Calculations on CdHg₂Zn₃S₆ [Cm] with DFT (PBEsol) yield a crystallographic density D_x of 5.650 g/cm^3, a mean nearest-neighbour (NN) spacing of 2.390 Å, a lattice parameter a of 20.81 Å, a length of lattice vector b of 3.939 Å, a c lattice constant of 6.470 Å and an interaxial angle β in the conventional cell of 90.07 °.
With EAM (force field), we obtain for TiW [Pm-3m] (+2.4% uniaxial strain along [111]) a mean atomic volume of 16.7 Å³ per atom.
With BKS (force field), we obtain for stishovite (SiO2) [P42/mnm] (remark: doubtful) an energy per atom referenced to the Cm structure of -215.5 meV atom⁻¹.
Calculations on Hf₂Ti₂CN₃ [R3m] (+2% biaxial strain parallel to (0001), zero out-of-plane strain) with DFT (PBE) yield a calculated bandgap of 0.00 eV.